Calculated properties

Crystal	System	Method	Remark	⁶⁹Ga nuclear quadrupole coupling eQV_zz/h [MHz]	Voronoi spin population of the atom [electrons]
GaN (gallium mononitride)	Ca_{Ga}-Fe_{Ga} complex, charge +1, spin 5/2, about Cs symmetry, nucleus: Ga with 4 N at 1.92 to 1.97 Å, 5.29 Å from the atom with the most spin	DD-PBE0 on HSE06 geometries	the ground state is unsure	20.9	-0.006